{"formula": "VTiCa2N4", "sg": "#99", "xc": "PBEsol+DMFT at 600 K", "magnetic-ion share of the DMFT DOS at the gap edge where that share is smaller (0 if gapless or if a wide band sets the gap) [%]": 0.00}
{"formula": "WZrS5", "sg": "#11", "xc": "r2SCAN+rVV10", "volume per atom [Å^3/atom]": 20.1}
{"formula": "Nb5N4", "sg": "#6", "xc": "PET-MAD, harmonic, on a structure that the potential relaxed and DFT didn't", "wavenumber of the lowest-lying q = 0 optical phonon computed with an ML potential (negative for an unstable mode) [1/cm]": 23, "highest Γ-point phonon frequency without LO-TO splitting (machine-learning potential) [1/cm]": 699, "MLIP-predicted frequency of the softest cell-doubling mode (negative for an unstable mode) [1/cm]": 11, "most negative phonon frequency (MLIP, 0 if no imaginary modes) [1/cm]": 0, "MLIP maximum phonon frequency [1/cm]": 699, "average phonon frequency from a machine-learning interatomic potential [1/cm]": 363}
{"formula": "Pd6NiSr2", "sg": "#166", "xc": "r2SCAN meta-GGA", "incompressibility [GPa]": 98}